Computed values

CsCl-type IrAl; DFT-LDA; mean atomic volume: 13.1 Å³/atom
hexagonal Li3P (P63/mmc), +0.5% biaxial strain in the (11-20) plane; DFT (r2SCAN); calculated VBM–CBM gap: 1.06 eV